formula & symmetry & case & functional & remark & result \\
\hline
tetragonal IrMgZn$_2$ & #139 & - & MACE-MPA-0 (machine-learned potential) & - & c$_{44}$ 74.63 GPa; polycrystalline Poisson's ratio ν (Hill average) 0.313; longitudinal wave velocity of the polycrystalline aggregate 4.356 km s⁻¹; polycrystalline shear wave velocity 2.272 km s⁻¹; Debye temperature derived from elastic moduli 307.8 K \\
monoclinic Li$_{12}$NiPt & #10 & - & PET-OMat-S (machine-learned potential) & - & enthalpy of formation -0.10 eV per atom \\
YIn6GaN8 & P-42m & Pb substituting for In (site 3 of 3), 1 in 12 & mBEEF & - & computed width of the largest electronic gap close to E$_F$ 0.501 eV; computed occupied-unoccupied gap 0.000 eV \\
rhombohedral AuNSr$_2$ & #166 & (11$\bar{2}$0) surface, 5.7 Å film & DFT-r2SCAN & doubtful & workfunction 2.71 eV \\
orthorhombic GaOTi$_3$ & #63 & (110) surface, 11.8 Å film & DFT-r2SCAN & - & surface energy per unit area 2.15 J m-2 \\
orthorhombic Ga$_3$InPSb$_3$ & #38 & - & GW (G₀W₀@HSE06) & - & computed width of the largest electronic gap close to E$_F$ 0.626 eV; computed occupied-unoccupied gap 0.626 eV \\
monoclinic MoV$_6$ & #12 & (100) surface, 17.8 Å film & DFT (LDA) & - & computed energy band gap 0.00 eV \\
triclinic Al$_6$As$_5$B$_2$N$_2$P & #1 & - & DFT-PBEsol & doubtful: it relaxed to a cell whose proportions differ from the given one's by over 8% & enthalpy of formation -0.29 eV per atom \\
Al2BAs3 & Imm2 & (010) surface, 22.8 Å film & optPBE-vdW & - & electron affinity 4.14 eV \\
MoS$_2$Se$_2$Ta & - & N substitutional on S (next to 2 Mo and 1 Ta) in a sheet, 1 in 12 & DFT-r2SCAN & doubtful & workfunction 5.95 eV \\
MgSnZr & - & (001)-oriented film, about 8 Å thick (on the ordered crystal's own axes), with Ge for the outermost Sn & DFT-r2SCAN & - & workfunction 4.04 eV \\
trigonal AgMg$_6$Pt$_2$ & #164 & (10$\bar{1}$0) surface, 11.9 Å film & r2SCAN+SOC & doubtful: it includes the strain energy of another functional's geometry & surface energy per unit area 1.15 J m-2 \\
cubic In$_3$Mg$_4$Pt$_4$Zn & #215 & - & vdW-DF-cx & doubtful: it includes the strain energy of another functional's geometry & ΔH$_{mix}$ relative to MgPtIn (F$\bar{4}$3m) and MgPtZn (F$\bar{4}$3m) 11.99 meV per atom \\
rhombohedral CuRh$_3$Y$_2$ & #166 & Ni substitutional on Cu, 1 in 4 & optB88-vdW & doubtful: it includes the strain energy of another functional's geometry & substitution energy -0.25 eV \\
trigonal Ba$_2$S$_3$Sr & #164 & (10$\bar{1}$0) surface, 11.4 Å film & DFT-HSE06 & - & surface energy per unit area 0.94 J m-2 \\
rhombohedral Hg$_3$Se$_2$Te$_2$Zn & #160 & (11$\bar{2}$0) surface, 4.4 Å film & HISS & doubtful: it includes the strain energy of another functional's geometry & surface energy per unit area 0.10 J m-2 \\